Calculated properties

Calculations on the Pd_C defect in 3C-SiC (defect charge of +2) with PBEsol (partly with r2SCAN force constants) + T-matrix (remark: not checked against measurements; the defect's scattering is probably a little low; a weak resonance can come from the cell's size; from a small supercell, whose images affect the defect strongly) yield a ν_res for phonon scattering of 2.4 THz.
Calculations on Hf on C's site in C (space group Fd-3m) (neutral) with HSE06 (partly with r2SCAN force constants) + T-matrix (remark: not checked against measurements; from a small supercell, whose images affect the defect strongly) yield a ν_res for phonon scattering of 3.8 THz.
Calculations on the As_B defect in BN (space group F-43m) (defect charge of +2) with r2SCAN + T-matrix (remark: not checked against measurements; the defect's scattering is probably a little low; a weak resonance can come from the cell's size) yield a ν_res for phonon scattering of 7.9 THz.
With HSE06 (partly with r2SCAN force constants) + T-matrix, we obtain for O on As's site in zinc-blende GaAs (space group F-43m) (charge -1, O relaxed off the site) (remark: not checked against measurements; the defect's scattering is probably a little low; a weak resonance can come from the cell's size; from a small supercell, whose images affect the defect strongly) a ν_res for phonon scattering of 1.2 THz.